Computed values

Within DFT (LDA), a neutral missing La atom in MgLaCu₂Si₂ (C2/m, No. 12) (24-atom cell) is found to have a N(E) within ~0.4 eV of EF of 0.385 states/eV per atom.
Substitutional Ge on the In site in InGa₃ (P4mm, No. 99) (1 in 8) was studied in OFR2, where its N(E) within ~0.4 eV of EF equals 0.397 states/eV per atom.
Experimentally, MnN (θ, tetragonally distorted rocksalt, I4/mmm) has an ordered moment of 3.3 μB (for Mn, 298 K, neutron powder diffraction). MnN (Fm-3m, No. 225) was studied in mBEEF (remark: not the ground state), where its N(E) within ~0.4 eV of EF equals 0.514 states/eV per atom, its near-EF spin polarization equals 3.95 % and its max. atomic spin moment ms equals 3.039 μB.
Within vdW-DF-cx, TaFeCo₄ (F-43m, No. 216) is found to have a N(E) within ~0.4 eV of EF of 1.339 states/eV per atom, a near-EF spin polarization of -54.28 % and a max. atomic spin moment ms of 2.665 μB.